DFT results

- CH3NH(ads) → CH3(ads) + NH(ads) on Ru(10-15): optB88-vdW//rev-vdW-DF2 (remark: not checked against measurements) energy change of the surface reaction, each species adsorbed on its own -0.35 eV
- Si0.5Ge0.5(100)-(2×1) with one H per dimer atom, etch step H(g) → H (on its neighbour Si), with the surface's Ge-Si parted (the first reaction of H• near the Ge-Si back bond of (*Si)2(*SiH)GeH), at a site where one Si atom starts bonded to Si at 2.35, Ge at 2.38, Ge at 2.40, Ge at 2.41 Å, 1.22 nm² cell: r²SCAN+rVV10 (remark: one random arrangement of the alloy) ZPE(product) − ZPE(separated reactants) 0.19 eV
- C in place of one Si atom 4.2 Å below the Si-terminated TaSi2(10-12) surface: BEEF-vdW on rescaled rev-vdW-DF2 geometries (remark: the same calculation in rev-vdW-DF2 missed its lab check on pure metals) ΔE_sub for C replacing Si, with μ(C) = E(CH4, gas) − 2 E(H2, gas) and μ(Si) = E(solid Si) per atom 4.31 eV
- amorphous Si3N4 surface with 4.3 NH2 nm⁻² and 4.3 NH nm⁻², reaction N-H* + Zr(NMe2)4 → N-Zr(NMe2)3* + HNMe2 (Zr(NMe2)4 = tetrakis(dimethylamido)zirconium), cell footprint 1.16 nm², gas pressure set to 10 Pa: transition-state theory on rev-vdW-DF2//r²SCAN+rVV10 (remark: this method missed its lab check on sticking probabilities; crowded by its periodic images; its edge-sharing tetrahedra may be unusually reactive; one patch of a glass that a learned potential made; the slab has a lower form) Arrhenius activation energy at 250 °C, relative to the adsorbed state 0.26 eV, lg(k/s⁻¹) for the reaction starting from the adsorbed state, 250 °C 8.0, lg of the reactive collision probability at the surface at 250 °C -4.3
- Σ77 (8-23)[11-2] symmetric tilt grain boundary in fcc Cu: PBEsol (remark: not checked against measurements) W_sep 3.11 J/m²
- SiMeCl3 adsorbed on α-cristobalite SiO2(101) with 2.4 OSiMe3 and 2.4 OH per nm², molecular adsorbate, areal density 0.61 nm⁻²: rev-vdW-DF2//r²SCAN+rVV10 (remark: not checked against measurements; one of several forms of this termination) E_slab+ads − E_slab − E_ads,free -0.37 eV
- second intermediate in the aqueous cleavage of the Si-Ge bond of SiH2(OH)-Ge(SiH3)3 (a cluster model of SiGe) by water, 3 further explicit waters, in pure water, associative path; at this point: with the bond broken and a new group on the center: B3LYP-D4/C-PCM length of the Si–Ge bond to the leaving group 4.213 angstrom
- gaseous WO2H, name: hydridodioxotungsten: ωB97M-V//ωB97X-D3(BJ) cation relaxation energy (E_relaxed − E_neutral geometry) -0.50 eV